Crystal  Space group  Theory  Compression modulus [GPa]
SrMg4Ag2  P4_2/mnm  PET-MAD-S 1.6 (machine-learned potential)  43